Calculated properties

compound	system	theory	result
transition state of the gas-phase protolysis Sc(Me-amd)Cp2 + HI → Sc(Me-amd)CpI + CpH	singlet path; Me-amd: N,N'-dimethylacetamidinate	ωB97X-D3(BJ)	Sc-C distance (breaking bond) 2.54 Å; Sc-C Mayer bond order (breaking bond) 1.38; H-I distance (breaking bond) 1.82 Å; H-I Mayer bond order (breaking bond) 0.58; Sc-I distance (forming bond) 3.37 Å; Sc-I Mayer bond order (forming bond) 0.32
intermediate of the gas-phase ligand exchange ScCp3 + AlCl3 → ScCp2Cl + AlCpCl2	singlet, with both the old and the new bonds	ωB97X-D3(BJ)	Sc-C distance (bond that the reaction breaks) 2.59 Å; Sc-C Mayer bond order (bond that the reaction breaks) 0.45; Al-Cl distance (bond that the reaction breaks) 2.22 Å; Al-Cl Mayer bond order (bond that the reaction breaks) 0.76; Sc-Cl distance (bond that the reaction forms) 2.57 Å; Sc-Cl Mayer bond order (bond that the reaction forms) 0.54
gas-phase ligand exchange ScCp3 + AlCl3 → ScCp2Cl + AlCpCl2	-	ωB97X-D3(BJ)	Sc-C distance (reacting bond in the first reactant) 2.51 Å; Sc-C Mayer bond order (reacting bond in the first reactant) 1.66; Hirshfeld charge on the Sc in the first reactant 0.43 e; Al-Cl distance (reacting bond in the second reactant) 2.07 Å; Al-Cl Mayer bond order (reacting bond in the second reactant) 1.27; Hirshfeld charge on the Al in the second reactant 0.54 e
the transition state of the gas-phase protolysis Sc(MeCp)3 + HI → Sc(MeCp)2I + MeCpH	singlet path; MeCpH: 1-methylcyclopentadiene	ωB97X-D3(BJ)	Sc-C distance (breaking bond) 2.47 Å; Sc-C Mayer bond order (breaking bond) 0.96; H-I distance (breaking bond) 1.68 Å; H-I Mayer bond order (breaking bond) 0.73; Sc-I distance (forming bond) 3.49 Å; Sc-I Mayer bond order (forming bond) 0.22